First-principles data

4H-silicon carbide (#186), F_C-B_Si associate, 4H polytype, charge +1, spin 1/2, on the hexagonal site of Si and the quasi-cubic site of C, about C1 symmetry, nucleus: Si with 4 C at 1.88 to 1.89 Å, 2.9 Å from the atom with the most spin by hybrid DFT (HSE06) (remark: this charge is never the stable one) => site spin magnetisation (Voronoi-cell integration) 0.029 electrons, integrated s spin density inside the atomic PAW sphere 0.005 electrons, integrated p spin density inside the atomic PAW sphere 0.005 electrons, d-orbital spin population in the atom's PAW sphere 0.005 electrons
orthorhombic hafnia (HfO₂) (#29), Si_Hf-F_O associate, charge 0, spin 1/2, on the O site with 3 Hf at a mean 2.10 Å, about C1 symmetry, nucleus: F with 2 Hf at 2.07 to 2.17 Å, part of the defect, 2.63 Å from the atom with the most spin by PBEsol on HSE06 geometries (remark: this charge is never the stable one; the electron may be partly the host's own) => site spin magnetisation (Voronoi-cell integration) 0.040 electrons